compound	space group	case	functional	remark	highest phonon wavenumber at q = 0 (without LO–TO splitting) [1/cm]
Sr2RuGa	No. 160	biaxial ε∥ = +0.75%, (0001) plane	HSE	without LO-TO splitting	234
VSnS2Se2	No. 164	-	rVV10	without LO-TO splitting	342
Sc2InGaO6	No. 164	-	GGA-PBEsol	without LO-TO splitting	651
L12 TiPd3	-	biaxial ε∥ = -1%, (001) plane	HSE	without LO-TO splitting	226
Ag5ScF8	No. 12	-	r²SCAN	without LO-TO splitting	475
ZrIrCoAl	No. 216	-	BEEF-vdW	without LO-TO splitting	275
Pt3Se4Te2	No. 156	pressure: 1 GPa	rVV10	without LO-TO splitting	198
YNiZnSi2	No. 119	-	r²SCAN	without LO-TO splitting	446
BaZrV2O8	No. 164	-	r²SCAN	without LO-TO splitting	981
InZrCu4	No. 216	-	PET-OMat-S (machine-learned potential)	without LO-TO splitting	292
Cd3ZnSTe3	No. 160	+3% biaxial strain parallel to (11-20), zero out-of-plane strain	r²SCAN	without LO-TO splitting	248
Sr2LaNi	P4mm	-	GGA-PBEsol	without LO-TO splitting	142
Y2BiO2	No. 139	+3% uniaxial strain parallel to [100]	r²SCAN	doubtful: the k-mesh, or the interpolation on it, may be too coarse; without LO-TO splitting	533
trigonal silver dicyanamide (AgC2N3)	-	+1% uniaxial strain parallel to [1-100]	r²SCAN	without LO-TO splitting	2390
InGaAl2N4	No. 12	pressure: 4 GPa	MACE-MPA-0 (machine-learned potential)	without LO-TO splitting	677
Li4HF3	No. 221	-	PET-MAD-S 1.6 (machine-learned potential)	without LO-TO splitting	970
HfNb3PdIn	No. 1	-	PET-MAD-S 1.6 (machine-learned potential)	without LO-TO splitting	214
2H-vanadium diselenide	-	-	BEEF-vdW	without LO-TO splitting	338
CaTiV2O8	No. 119	at the lattice parameters of CaZrV2O8	PET-MAD-S 1.6 (machine-learned potential)	without LO-TO splitting	892
SrAu2SiSSe3	No. 1	at the lattice parameters of SrAg2SiSSe3	r²SCAN	without LO-TO splitting	481
CsErS2	No. 166	biaxial ε∥ = -2.4%, (0001) plane	r²SCAN	without LO-TO splitting	290
Nb4GaC2P	P-6m2	-	PET-MAD-S 1.6 (machine-learned potential)	without LO-TO splitting	576
calcium zirconate (CaZrO3)	No. 167	at the lattice parameters of SrZrO3	r²SCAN	without LO-TO splitting	736
Li3Tl	Fm-3m	-	HISS	without LO-TO splitting	345